[PBEsol] Th₄As₃PTe₄ (space group I-42m, #121) (remark: doubtful: the cell and its end members may not have kept one structure): ΔE_mix vs. P4/nmm ThAsTe and P4/nmm ThPTe = 3.640 meV/atom
[LDA] Th₂AsPTe₂ (space group P-4m2, #115) (remark: doubtful: it includes the strain energy of another functional's geometry): ΔE_mix vs. P4/nmm ThAsTe and P4/nmm ThPTe = 4.968 meV/atom
[SevenNet-l3i5 (machine-learned potential)] Th4AsP3Te4 (space group I-42m) (remark: doubtful: the cell and its end members may not have kept one structure): ΔE_mix vs. P4/nmm ThAsTe and P4/nmm ThPTe = -2.631 meV/atom